Q: What does hybrid DFT (HSE06) give for an In atom (bonded to 6 O at 2.06 to 2.34 Å; 5.2 Å into the amorphous InGa3Zn2O8 from the interface) in a stack of amorphous InGa₃Zn₂O₈ capped with amorphous Al₂O₃ (remark: one small model of the interface)?
A: The q_IAO(In) in the ground state is 1.24 e.

Q: What does r2SCAN with semicore states give for an In atom (bonded to 6 O at 2.04 to 2.53 Å) in InGaZnO₄ (amorphous) (defect-free quenched configuration #8) (remark: such values missed their lab check, which had only other elements; a learned potential made the glass)?
A: The C_Q(¹¹⁵In) is -250 MHz.

Q: What does rev-vdW-DF2 give for an adlayer of atomic F on Rh(211) (1.07 nm² cell)?
A: The WF at 16.9 per nm² is 7.54 eV and the average Bader charge per adsorbate at a coverage of 16.9 nm⁻² is -0.52 e.

Q: What does DFT (r2SCAN) give for a Si dangling bond (backed by three N) with added H near the interface of SiO2 on Si3N4 (model 2) (2.4 Å into the a-Si₃N₄ from interface 2) (remark: one site in one model; this method missed its lab check)?
A: The Si–H interatomic distance, q = 0 is 1.475 angstrom, the harmonic Si-H stretch wavenumber, charge state 0 is 2251 cm⁻¹, the anharmonic Si-H stretch vibration wavenumber, q = 0 is 2184 cm⁻¹, the harmonic Si–D stretching frequency, charge state 0 is 1620 cm⁻¹ and the ν_anh(Si-D), charge 0 is 1585 cm⁻¹.

Q: What does LDA on r2SCAN+rVV10 geometries give for a short-circuited TiC(001)/BaTiO₃(001)/TiC(001) heterostructure with BaTiO₃ in the tetragonal P4mm phase (17 cation planes thick, ending in TiO2, rock-salt TiC strained to fit the film, abrupt single-domain model) (remark: the same calculation in HSE06 missed its lab check; the electrode is strained by up to 8.2%; carriers spilled into the film in r2SCAN+rVV10, so barriers and fields reflect a pinned band edge, not the interface)?
A: The electron Schottky barrier height with polarization pointing away from the interface is 0.52 eV, the Schottky barrier for electrons ΦBn (P toward the contact) is -0.18 eV, the p-type Schottky barrier with polarisation pointing away from the interface is 1.23 eV and the hole SBH at the interface on the head side of the polarization vector is 1.94 eV.

Q: What does rev-vdW-DF2 give for Al(CH₃)₂* on Al/Ir-terminated IrAl(110) (remark: this method missed its lab check)?
A: The formation energy referenced to solid Al and gas-phase CH₄ and H₂ is -0.48 eV.

Task: estimate the transition-state theory on r2SCAN-D4//PBE0-D3(BJ) result for the gas-phase reaction SbH2Me → SbH + CH4 (remark: not checked against measurements; the products need a change of spin).
Answer: lg(k∞/s⁻¹) at T = 200 °C -6.2, lg(k∞/s⁻¹) at T = 300 °C -2.8 and lg(k∞/s⁻¹) at T = 400 °C -0.3

Task: estimate the r2SCAN+rVV10 result for Re single atom on pristine 1T-phase TiS₂ monolayer, free-standing (in the ground-state configuration).
Answer: distance of the atom from the monolayer mid-plane 1.05 angstrom, QB(Re) 0.75 e, Hirshfeld moment on Re 0.01 μB, total magnetic moment 0.91 μB, nearest-neighbor Re–S distance 2.30 angstrom and nearest-neighbor Re–Ti distance 2.49 angstrom

Q: What does rev-vdW-DF2 give for Al(CH₃)₃ adsorbed on the W(110) surface (remark: this method missed its lab check on binding energies; some starts fell apart, so it may be short-lived)?
A: The adsorption Gibbs free energy ΔG_ads(T, p) at T = 200 °C and p = 10 Pa, harmonic approximation is -0.44 eV, the adsorption Gibbs free energy ΔG_ads(T, p) at T = 300 °C and p = 10 Pa, harmonic approximation is -0.13 eV and the adsorption Gibbs free energy ΔG_ads(T, p) at T = 400 °C and p = 10 Pa, harmonic approximation is 0.17 eV.

Task: estimate the detailed balance with unit sticking on optB88-vdW//rev-vdW-DF2 result for cyclo[CH(SiCl₃)CHCHCHCH]* on Co/Si-terminated CoSi(100) (remark: the same calculation in rev-vdW-DF2 missed its lab check on binding energies).
Answer: lg(k_des/s⁻¹) at T = 200 °C 2.3, lg(k_des/s⁻¹) at T = 300 °C 5.1 and lg(k_des/s⁻¹) at T = 400 °C 7.1

Task: estimate the r2SCAN+rVV10 result for ZrO₂:La (6.25 cat%) in the monoclinic P21/c phase with compensating V_O on 1.56% of sites (on a (111) polar-phase template at +2% epitaxial strain, in its own energetically favored orientation, one Zr₃₀La₂O₆₃ quasirandom configuration).
Answer: average transverse effective charge Z*T of La 4.34 e, average transverse effective charge Z*T of Zr 5.29 e and average transverse effective charge Z*T of O -2.66 e

Q: What does DFT-PBEsol give for diffusion of the pair of substitutional As and a vacancy on Si sites along the Σ5 (210)[001] symmetric tilt grain boundary in diamond-cubic Si (defect charge 0) (remark: not checked against measurements)?
A: The migration energy along [001] is 1.49 eV, the migration energy along [1-20] is 1.49 eV, the excess migration barrier over bulk for the easiest direction is 0.52 eV and the migration barrier in the easiest direction minus the bulk's, plus the segregation energy is -0.46 eV.